Q: What does HSE06 give for Rb substituting for Ba in BaAgSeF (P4/nmm) (1 in 8)?
A: The calculated widest band gap in the vicinity of the Fermi level is 2.176 eV and the calculated energy separation between the highest filled and lowest empty states is 0.000 eV.

Q: What does HSE06 give for a neutral Zn vacancy (site 1 of 4) in Mg3Zn4S2Se5 (R3m) (42-atom cell) (remark: doubtful: the moment doesn't fit the electron count, so bands are partly filled on this k-mesh)?
A: The calculated widest band gap in the vicinity of the Fermi level is 2.077 eV, the calculated energy separation between the highest filled and lowest empty states is 0.000 eV, the net μ_spin per cell is 1 μ_B and the max. atomic spin moment ms is 0.375 μ_B.